{"compound": "monoclinic Na₂YSbSe₄", "space_group": "P2/m", "method": "DFT (PBEsol)", "remark": "doubtful", "electron band mass [m_e]": 0.22}
{"compound": "orthorhombic ordered Ge₀.₈Sn₀.₂Te", "space_group": "Immm", "method": "PET-OMAD-S (machine-learned potential)", "remark": "without LO-TO splitting", "maximum zone-center phonon frequency (no LO-TO splitting) [cm⁻¹]": 143}
{"compound": "MnFeZn4", "space_group": "P4/mmm", "system": "-0.8% uniaxial strain along [100]", "method": "PBEsol+DMFT", "maximum long-time d-shell magnetic moment in the paramagnetic phase [μB]": 3.141, "largest instantaneous d-shell magnetic moment [μB]": 3.360}
{"compound": "orthorhombic Nb₁₁Os", "space_group": "Immm", "method": "DFT (r2SCAN)", "largest Os–ligand distance in the first coordination shell [angstrom]": 2.817}
{"compound": "trigonal CaLuNi₂As₂", "space_group": "P3̄m1", "method": "HSE03+SOC", "D(E) averaged from about 0.2 eV below to about 0.2 eV above E_F [states/eV per atom]": 0.213}
{"compound": "trigonal diarsenic triselenide", "space_group": "P3̄m1", "method": "r²SCAN+D3(BJ)", "lowest Γ-point phonon frequency excluding acoustic modes (imaginary reported as negative) [cm⁻¹]": 43.79}
{"compound": "hexagonal Ta₃Ti₃Ge₂Si", "space_group": "P6̄2m", "system": "fixed Zr₃Ti₃Ge₂Si cell", "method": "DFT (r2SCAN)", "remark": "doubtful", "ρ_ab (phonon-limited, 300 K) [μΩ cm]": 195.7, "phonon resistivity ρ_ph parallel to c at T = 300 K [μΩ cm]": 297.4, "electron-phonon coupling parameter": 0.617, "electron mean free path at 300 K [nm]": 1.484}
{"compound": "triclinic Mg₂Cd₄SeS₃Te₂", "space_group": "P1", "method": "hybrid DFT (HSE06)", "remark": "doubtful: it includes the strain energy of another functional's geometry", "ΔE_mix vs. Imm2 MgCd₂S₂Te and Imm2 MgCd₂Se₂Te [meV atom⁻¹]": 1.453}
{"compound": "V2Zn5Pt", "space_group": "C222", "method": "DFT (PBEsol)", "calculated electronic band gap [eV]": 0.00}
{"compound": "orthorhombic InSbS₃", "space_group": "Cmc2₁", "method": "rVV10", "lowest Γ-point phonon frequency excluding acoustic modes (imaginary reported as negative) [cm⁻¹]": 21.18}
{"compound": "orthorhombic Ca₂IrSi", "space_group": "Amm2", "method": "DFT (r2SCAN)", "unit-cell edge length a [angstrom]": 4.127, "cell length b [angstrom]": 4.574, "c-axis length [angstrom]": 10.23, "D_calc [g/cm^3]": 5.168, "average nearest-neighbour interatomic distance [angstrom]": 2.664}
{"compound": "Cd2Pb2SeS3", "space_group": "C2", "method": "PET-MAD-S 1.6 (machine-learned potential)", "Hill-averaged shear modulus G_H [GPa]": 25.93, "E_VRH [GPa]": 66.84, "Voigt-Reuss-Hill Poisson ratio ν_VRH": 0.289, "isotropic aggregate V_P [km/s]": 3.522, "shear sound speed (polycrystalline) [km/s]": 1.920, "Debye temperature derived from elastic moduli [K]": 220.9}
{"compound": "tetragonal La₃Zn₂", "space_group": "I4/mmm", "method": "MACE-MPA-0 (machine-learned potential)", "elastic stiffness c44 [GPa]": 23.63, "Voigt-Reuss-Hill Poisson ratio ν_VRH": 0.276, "isotropic aggregate V_P [km/s]": 3.113, "shear sound speed (polycrystalline) [km/s]": 1.731, "Debye temperature derived from elastic moduli [K]": 187.7}
{"compound": "NaLi2Zr3Rh3Sn3", "space_group": "Imm2", "method": "LAK", "remark": "doubtful: it includes the strain energy of another functional's geometry", "ΔE_mix vs. F4̄3m LiZrRhSn and F4̄3m NaZrRhSn [meV atom⁻¹]": 4.718}
{"compound": "FeSi", "space_group": "Pm-3m", "system": "+2% biaxial strain in the (110) plane", "method": "DFT (r2SCAN)", "remark": "doubtful", "mean Fermi speed [10⁵ m/s]": 1.440}
{"compound": "cubic Ba₂TiMnO₆", "space_group": "Fm3̄m", "system": "fixed Ba₂ZrMnO₆ cell", "method": "WC", "maximum spin magnetic moment on a single atom [μB]": 2.646}
{"compound": "rhombohedral barium hexafluoronickelate(IV)", "space_group": "R3̄m", "method": "DFT (r2SCAN)", "lowest Γ-point phonon frequency excluding acoustic modes (imaginary reported as negative) [cm⁻¹]": -44.98, "average high-frequency dielectric constant": 2.884, "long-wavelength index of refraction (isotropic average)": 1.698, "optical birefringence (extraordinary minus ordinary)": 0.058}
{"compound": "NaHSeO4", "space_group": "I-4", "method": "DFT (r2SCAN)", "calculated minimum vertical band gap [eV]": 4.031}
{"compound": "SrMg2P2", "space_group": "P-3m1", "system": "+2.4% uniaxial strain along [0001], other dimensions held", "method": "DFT-LDA", "elastic strain energy [meV atom⁻¹]": 4.208, "uniaxial stress (+ tensile, − compressive) [GPa]": 2.466}
{"compound": "PbSnSe2", "space_group": "P4/mmm", "system": "+1.6% biaxial strain in the (001) plane, other dimensions held", "method": "sX-LDA", "elastic strain energy [meV atom⁻¹]": 6.449, "average of the two in-plane principal stresses (tension taken as positive) [GPa]": 2.347}
{"compound": "monoclinic HfOI₂", "space_group": "Cm", "method": "DD-RSH-CAM+SOC", "calculated electronic band gap [eV]": 1.68}
{"compound": "trigonal Ru₅IrNi₃", "space_group": "P31m", "method": "hybrid DFT (HSE06)", "average volume per atom [Å3/atom]": 12.6}
{"compound": "orthorhombic Ti₃C₂N", "space_group": "Immm", "method": "vdW-DF-cx", "D(E) averaged from about 0.4 eV below to about 0.4 eV above E_F [states/eV per atom]": 0.273}
{"compound": "tetragonal PtIn₂", "space_group": "I4/mcm", "system": "fixed RhIn₂ cell", "method": "optB88-vdW", "remark": "doubtful", "D(E) averaged from about 0.2 eV below to about 0.2 eV above E_F [states/eV per atom]": 0.482}